DFT results

Compound & Case & Method & Remark & Activation energy from the adsorbed reactant [eV] & Apparent activation barrier, referenced to the gas-phase reactant [eV] \\
\hline
the reaction Ir(C2H4)2(acac)* → Ir(C2H4)2* + acac* on Ir(111) precovered with 7.4 Si per nm² & 1.61 nm² cell, acac: acetylacetonate & optB88-vdW//rev-vdW-DF2 & the same calculation in rev-vdW-DF2 missed its lab check on clean surfaces' barriers & 0.31 & -2.89 \\